DFT results

compound; case; functional; CQ(⁹¹Zr) [MHz]; spin-up minus spin-down electron count in the atom's Voronoi cell [electrons]
monoclinic zirconia; carbon substituting for oxygen complexed with silicon substituting for zirconium (C(O)–Si(Zr)), charge +3, spin 1/2, on the O site with 3 Zr at a mean 2.09 Å, about C1 symmetry, nucleus: Zr with 7 O at 2.03 to 2.35 Å, 3.37 Å from the atom with the most spin; PBEsol on HSE06 geometries; -35.5; 0.013